Formula  Space group  System  Theory  Remark  Result
Si-I  -  substitutional Mo, charge 0, spin 1, about Td symmetry, nucleus: Mo with 4 Si at 2.44 to 2.45 Å, part of the defect and with the most spin  PBEsol on HSE06 geometries  transition-metal guests' couplings missed their lab check; the orbital term is left out, and may be large  isotropic ⁹⁵Mo hyperfine coupling a 15.6 MHz; axial ⁹⁵Mo hyperfine coupling b (A∥ = a + 2b) 0.00 MHz
decomposition of adsorbed Si3H8 to adsorbed SiH3SiH2SiH2 and adsorbed H on silicon-terminated CoSi2(111) with 16.1 preadsorbed silicon atoms per square nanometer  -  lateral cell area: 1.12 nm²  RPBE//rev-vdW-DF2  not checked against measurements  energy of reaction with all species adsorbed separately -0.80 eV
CH3NCH* dissociation to CH3NC* and H* on the Mo/N termination of β-Mo2N(001)  -  -  harmonic transition-state theory on optB88-vdW//rev-vdW-DF2  the same calculation in rev-vdW-DF2 missed its lab check on barriers  log10(k1/s⁻¹), forward step, T = 200 °C 8.2; log10(k1/s⁻¹), forward step, T = 300 °C 9.1; log10(k1/s⁻¹), forward step, T = 400 °C 9.8; log10 of the backward rate constant in site⁻¹ s⁻¹ at 300 °C and unit coverages 8.4
single molybdenum adatom on Ru(0001) whose surface layer is a quarter Ti  -  -  r2SCAN+rVV10  the added element's arrangement is assumed  nearest Ru neighbor distance at the minimum-energy binding site 2.34 Å; elevation above the unadsorbed surface's outermost atom at the energetically lowest site 1.60 Å; Bader charge at the most stable site 0.38 e; absolute value of the Hirshfeld-projected spin moment on the adatom, most stable site 0.00 Bohr magnetons
amorphous Si2N2O with 1.7 NH2, 3.4 OH and 3.4 NH per nm²  -  reaction O-H* + GeCl4 → O-GeCl3* + HCl, 1.18 nm² cell  ωB97M-V//r2SCAN+rVV10  not checked against measurements; its edge-sharing tetrahedra may be unusually reactive; one patch of a glass that a learned potential made; the slab has a lower form  ΔE, separated reactants → separated products -0.18 eV
the reaction Ti(CH2)* → Ti* + CH2* on Al-terminated γ-TiAl(110)  -  -  rev-vdW-DF2  the saddle has no imaginary mode on a rigid slab; the barrier may be too low, as DFT didn't follow the whole path  r(Ti···C) of the scissile bond in the transition structure 4.00 Å; net adsorbate charge at the transition state from Bader analysis -0.95 e; ZPE correction to the forward barrier -0.02 eV
gas-phase reaction AlBr3(py) → AlBr3 + pyridine  -  py: pyridine  PBE0-D3(BJ)  this method missed its lab check  bond strength as the dissociation enthalpy at T = 298 K 167.1 kJ mol⁻¹; molar reaction entropy Δ_rS_m at 298 K and 1 bar 160 J/(mol K)
silanol-terminated SiO2 (α-cristobalite, (101) face) with 4.9 single ≡Si–OH sites per nm²  -  N atom (in C9H24N3Zr; bonded to 2 C and Zr; one of 3 alike) of the adsorbed product of the step O-H* + Zr(NEtMe)4 → O-Zr(NEtMe)3* + HNEtMe, adsorbate coverage of 0.61 per nm²  HSE06 ΔSCF on r2SCAN+rVV10 geometries  its lab check passed, but had no case like this; the product may have lower forms  N 1s binding energy (referenced to the vacuum level of the adsorbate-free surface, calibrated to one measured line) 402.97 eV
perovskite CaTiO3 supercell of 8 formula units with 2 Ti replaced by Ta and 1 Ca removed  -  stress-free P1 cell, most stable ordering found, pseudocubic frame with a ≤ b ≤ c  r2SCAN+rVV10  not checked against measurements; includes local shifts around the defects  average Ti polar off-centering along a 0.020 Å; mean polar off-centring of titanium along the b axis 0.017 Å; average polar displacement of Ti along c 0.086 Å
reaction Mo(CH2CHCH2)Cp(CO)2* → Mo(CH2CHCH2)Cp(CO)* + CO* on Mo(110) precovered with 1.7 CH2CHCH2 per nm²  -  lateral cell area: 1.75 nm²  harmonic transition-state theory on optB88-vdW//rev-vdW-DF2  the same calculation in rev-vdW-DF2 missed its lab check on clean surfaces' barriers; an adsorbed state may be short-lived; may be too fast, as any rise to the separated fragments isn't counted  log10(k1/s⁻¹), forward step, T = 200 °C 11.4; log10(k1/s⁻¹), forward step, T = 300 °C 11.7; log10(k1/s⁻¹), forward step, T = 400 °C 11.9
gaseous MoO2(NMe2)⁻  -  singlet, anion of: (dimethylamido)dioxomolybdenum  ωB97X-D3(BJ)  -  zero-point energy 2.380 eV
substitutional Nb on the Mo site next to Te vacancy in freestanding 2H-MoTe2 monolayer  -  -  dielectric-dependent range-separated hybrid r2SCAN  -  favoured charge state q for EF in the middle of the gap -1 e; maximum stable defect charge q_max 0.00 e; lowest thermodynamically stable charge state -1 e
amorphous In-Ga-Zn oxide (In:Ga:Zn = 1:1:2)  -  O atom (neighbours Ga at 1.89 Å (which has 3 O), Zn at 1.98 Å (4 O), Zn at 2.07 Å (4 O), In at 2.27 Å (6 O); 2.43 Å from the defect) at an O vacancy (charge 0; the missing O was bonded to 2 Ga and 1 Zn; nearest metals Ga at 1.4 Å, Ga at 1.4 Å, Zn at 2.1 Å, In at 3.1 Å and Zn at 3.2 Å), 1 eV broadening, energy scale calibrated to ZnO's measured peak  LAK with a full core hole on r2SCAN geometries  not checked against measurements; a learned potential made the glass  maximum cross-section σ_max of the 1st of 2 O K-edge absorption peaks 0.97 Mb; O K-edge XANES peak height (absolute cross section, 2nd of 2 peaks) 0.46 Mb
an isolated pair of neutral V and Au atoms  -  lowest electronic state found, relative to the separate atoms  scalar-relativistic r2SCAN  not checked against measurements  pair potential V(r) at r = 0.7 Å 727.0 eV; pair potential V(r) at r = 0.8 Å 420.7 eV; pair potential V(r) at r = 0.9 Å 252.4 eV
HBr/In2O3(111) (bixbyite phase, coverage 5.1 nm⁻², clean starting surface)  -  removal of one surface atom as H2O(g), A = 1.78 nm² per surface cell  r2SCAN+rVV10  not checked against measurements; a rebuilt layer, which a real surface needn't reach; an upper bound  removal energy at the easiest site found, with any ligands taken from the surface 0.97 eV
COOH(ads) → CO(ads) + OH(ads) on Pt(111)  -  -  optB88-vdW//rev-vdW-DF2  the same calculation in rev-vdW-DF2 missed its lab check  forward barrier Ea,fwd, referenced to the adsorbed reactant 0.54 eV
one O2 molecule on free-standing pristine monolayer 1H-MoS2  -  -  RPBE-D3(0) on r2SCAN+rVV10 geometries  r2SCAN+rVV10 missed its lab check on the few such cases measured; the gas may also react with the sheet  ΔE_ads in the physisorption well (negative when bound) -0.089 eV
an isolated pair of neutral Ga and Sb atoms  -  lowest electronic state found, relative to the separate atoms  scalar-relativistic r2SCAN  not checked against measurements  pair potential V(r) at r = 1.3 Å 42.69 eV; pair potential V(r) at r = 1.4 Å 27.36 eV; pair potential V(r) at r = 1.5 Å 17.38 eV; pair potential V(r) at r = 1.6 Å 10.78 eV; pair potential V(r) at r = 1.8 Å 3.494 eV; pair potential V(r) at r = 2 Å 0.426 eV
gaseous PH2(SiH3)  -  name: (silyl)phosphine  ωB97X-D3(BJ)  -  zero-point energy 1.164 eV; harmonic wavenumber of the lowest-frequency vibration 176 cm^-1; highest normal-mode frequency (harmonic) 2453 cm^-1
the aqueous cleavage of the Si-N bond of SiF3-NHSiH3 (a cluster model of silicon nitride) by water (helped by F⁻)  -  3 further explicit waters, etchant at 1 mol/L, associative path  ωB97M-V/C-PCM//B3LYP-D4  this method missed its lab check; another path, with a much lower barrier, may be taken instead; ωB97M-V's Si-N barriers are far below those from measured etch rates  Δ‡G at 25 °C (greatest increase from the reactants or any preceding local minimum) 73.0 kJ mol⁻¹; log10 k (Eyring, per bond, k in s⁻¹, 25 °C, 1 M etchant) 0.0
a regular Al-O bond near the interface of Al2O3 on Ga-terminated GaAs(001)  -  1.2 Å into the amorphous Al2O3 from interface 1, the upper cation-terminated (001) face of GaAs against Al2O3, total charge 0, reaction: Al-O + H2 → Al-H + H-O  r2SCAN + transition-state theory with a kT/h prefactor  one path at one site in one model; not checked against measurements  log10 of the forward rate constant (s⁻¹) from the ZPE-corrected barrier at 125 °C 2.3; log10 of the forward rate constant (s⁻¹) from the ZPE-corrected barrier at 400 °C 6.8; log10 of the ZPE-corrected reverse rate constant in s⁻¹ at 125 °C 10.5; log10 of the ZPE-corrected reverse rate constant in s⁻¹ at 400 °C 11.7
interstitial of Se within the atomic layer of unsupported monolayer 2H-WSSe (Janus)  -  -  r2SCAN+rVV10  the same atoms are lower as another defect; such values missed their lab check  (+2/+1) charge transition level above the VBM -0.24 eV; (+2/+1) charge transition level below the CBM 2.09 eV; (+2/+1) transition level referenced to vacuum -5.91 eV; (+1/0) charge transition level above the VBM 0.29 eV; (+1/0) charge transition level below the CBM 1.56 eV; (+1/0) transition level referenced to vacuum -5.38 eV
amorphous InGaZnO4  -  O atom (bonded to 1 In, 1 Ga and 1 Zn; 2.75 Å from the defect) at an O vacancy holding one H (charge +1; as H on metal; the missing O was bonded to 3 In and 1 Zn; nearest metals Zn at 1.9 Å, In at 2.0 Å, In at 2.4 Å, In at 2.4 Å and Ga at 3.5 Å)  LAK on r2SCAN geometries  such values missed their lab check; a learned potential made the glass  ¹⁷O quadrupole coupling constant (C_Q) 4.02 MHz
gas-phase dissociative electron attachment e⁻ + SnCl3(OSiMe3) → SnCl3⁻ + OSiMe3  -  -  B2GP-PLYP-D3(BJ)//ωB97X-D3(BJ)  not checked against measurements  thermochemical threshold Eth(0 K) -0.14 eV
zinc-blende InSb  F-43m  interstitial H  DD-RSH-CAM  -  shortest H–Sb separation, defect charge +1 1.75 Å
dissociative electron attachment to gas-phase IrO2(OH)2 yielding IrO(OH)2⁻ + O  -  -  ωB97M-V//ωB97X-D3(BJ)  not checked against measurements; a ground state's spin is unsure  thermochemical threshold Eth(0 K) 1.09 eV
breakup of the adsorbed Rh(hfac)(CO) complex into surface-bound Rh(CO) and hfac fragments on the rhodium (111) surface  -  hfac: hexafluoroacetylacetonate  rev-vdW-DF2  this method puts whole depositions too far uphill  energy of reaction with all species adsorbed separately 0.21 eV
clean Cu(111) surface  -  reaction Ru(EtCp)2 → Ru(EtCp)* + EtCp* (Ru(EtCp)2 = bis(ethylcyclopentadienyl)ruthenium) at a full inhibitor layer of pyridine (bound by pyridine → C5H4N* + ½ H2; 4.7 per nm²), slab cell with a surface area of 1.48 nm²  r2SCAN+rVV10  not checked against measurements; a surface atom is drawn up, over an unknown barrier; from a constrained structure, not a true saddle  transition-state energy relative to the separated reactants 3.75 eV; activation energy Ea referenced to the adsorbed state 4.37 eV; inhibitor-induced shift in transition-state energy (inhibited minus uninhibited surface, each at its best site) 3.88 eV
[Sr(NO3)(H2O)8]⁺(aq)  -  capped square antiprismatic, singlet, ligand bound by 1 O; ligand, in any protonation state: nitrate  B3LYP-D4/C-PCM with 12 explicit outer waters  -  average distance between Sr and the ligand's coordinating O 2.711 Å; average strontium–water bond length 2.716 Å; number of H-bonds donated to outer-shell waters 13; number of HOH···solute hydrogen bonds from the outer waters 7
0.781 at.% Te-substituted Si (Fd-3m, impurity density 3.9×10²⁰ cm⁻³)  -  periodic dopants in charge state q = 0, undoped lattice parameters from r2SCAN, w/o SOC  r2SCAN  not checked against measurements  height of the Fermi level above the conduction band bottom in the undoped crystal with the same free-electron density and a uniform neutralising background 0.238 eV
a rearranged form of fluorinated wurtzite ZnO(10-10), with F, after replacing 1.5 O per nm² by 2 F each  -  1.34 nm² cell  r2SCAN+rVV10  a rebuilt layer, which a real surface needn't reach  change in vacuum level on surface modification, aligned to the potential in the slab interior 0.27 eV
bare Ir(111)  -  C atom (bonded to H and C, and to 2 Ir of the surface; one of 2 alike) of intact adsorbed C2H2, coverage 0.98 per nm²  PBEsol ΔSCF on r2SCAN+rVV10 geometries  not checked against measurements  C 1s core-level shift relative to C bonded to H and C in gas-phase C2H2 (adsorbate-free surface's work function added) -1.95 eV